Simulation summary

Q: What does r²SCAN give for La3InCrS7 (space group P1)?
A: The avg. Bader vol. (La) is 21.0 Å^3, the avg. Bader vol. (Cr) is 11.2 Å^3, the avg. Bader vol. (In) is 17.4 Å^3 and the avg. Bader vol. (S) is 27.8 Å^3.

Q: What does r²SCAN give for CrFe4Pd15 (space group P4/mmm)?
A: The avg. Bader vol. (Cr) is 10.9 Å^3, the avg. Bader vol. (Fe) is 10.8 Å^3 and the avg. Bader vol. (Pd) is 15.7 Å^3.

Q: What does r²SCAN+rVV10 give for CsRb3Cu2As2 (space group Pm)?
A: The avg. Bader vol. (Cs) is 37.0 Å^3, the avg. Bader vol. (Rb) is 28.9 Å^3, the avg. Bader vol. (Cu) is 23.4 Å^3 and the avg. Bader vol. (As) is 39.2 Å^3.

Q: What does r²SCAN give for Sc6Ni13Ga4 (space group Im-3m)?
A: The avg. Bader vol. (Sc) is 10.7 Å^3, the avg. Bader vol. (Ni) is 14.7 Å^3 and the avg. Bader vol. (Ga) is 15.6 Å^3.